DFT results

Sc<sub>2</sub>O<sub>3</sub> with an amorphous structure, one Kr atom, at one cell's bottleneck, in a ring of 5 Sc and 5 O atoms, centred 0.7 Å from the nearest atom of the undisturbed glass, closest contact Kr to Sc 2.52 Å | rev-vdW-DF2 on r2SCAN+rVV10 geometries (remark: not checked against measurements; a learned potential made the glass; bonds of the glass change; counted from a lower form of the glass; one of the path's saddles is unconfirmed, so the barrier may be too low; a lower path may be missing) | barrier to permeation (highest point of the easiest path through the glass, relative to the free gas): 6.39 eV | barrier to diffusion (highest point of the easiest path through the glass, relative to the lowest site): 4.07 eV
Zr<sub>2</sub>Al<sub>2</sub>O<sub>7</sub> with an amorphous structure, one Ar atom, at one cell's bottleneck, in a ring of 1 Al, 4 Zr and 5 O atoms, centred 1.73 Å from the nearest atom of the undisturbed glass, closest contact Ar to O 2.38 Å | rev-vdW-DF2 on r2SCAN+rVV10 geometries (remark: not checked against measurements; a learned potential made the glass; bonds of the glass change; a lower path may be missing) | barrier to permeation (highest point of the easiest path through the glass, relative to the free gas): 5.31 eV | barrier to diffusion (highest point of the easiest path through the glass, relative to the lowest site): 3.87 eV